Calculated properties

* thortveitite-type Ge2O7Sc2 (C2/m), vanadium-for-Ge substitution, 1/6 substitution: optB88-vdW total magnetization of the cell 1 μ_B, maximum spin magnetic moment on a single atom 0.857 μ_B
* Ta4Ru3Al intermetallic (P4/mmm), (110) facet, 4.2 Å thick: r²SCAN density of states N(E) averaged over approximately E_F ± 0.2 eV 0.922 states/eV per atom
* gadolinium hydride (GdH3) (P-3c1), neutral Li in an interstitial position, calculated in a cell of 24 atoms: GGA-PBEsol density of states N(E) averaged over approximately E_F ± 0.4 eV 0.333 states/eV per atom, total magnetization of the cell 41.82 μ_B, maximum spin magnetic moment on a single atom 6.786 μ_B
* diamond-cubic Ge, Li substitutional, 6.25% Li-doped: HSE calculated HOMO-LUMO energy gap ΔE_HL 0.000 eV
* cesium sodium titanium fluoride (Cs2NaTiF6) (Fm-3m), (110) facet, 6.2 Å thick: HSE electron affinity χ 1.49 eV
* CaBi2O6 (P-31m): GGA-PBEsol average electron effective mass 0.34 m₀
* Sr3Pd intermetallic (Cmcm): r²SCAN density of states N(E) averaged over approximately E_F ± 0.4 eV 0.688 states/eV per atom
* lanthanum copper oxide (LaCu2O4) (I4_1/a): optB88-vdW (remark: doubtful: the run may have ended in a false, metastable or unconverged electronic or spin state) density of states N(E) averaged over approximately E_F ± 0.4 eV 0.418 states/eV per atom, maximum spin magnetic moment on a single atom 0.001 μ_B
* Sn2PtS2Se4 (P3m1), neutral Se vacancy (site 2 of 4), 36-atom cell: HSE calculated widest gap in the density of states around E_F 0.548 eV, calculated HOMO-LUMO energy gap ΔE_HL 0.548 eV
* calcium nickel oxide (CaNiO3) (I4/mcm): CHGNet 0.3.0 (machine-learned potential) average volume per atom 10.6 Å^3/atom
* ordered BaSe0.75Te0.25 (I4/mmm): GGA-PBEsol C33 90.51 GPa, C44 14.25 GPa, ν_VRH 0.260, speed of sound (longitudinal, polycrystalline) 3.601 km s⁻¹, aggregate shear-wave velocity V_S 2.053 km s⁻¹, elastic Debye temperature θ_D 203.6 K
* lithium tantalum niobium oxide (LiTaNb2O8) (P-1): GGA-PBEsol bulk elastic modulus 108 GPa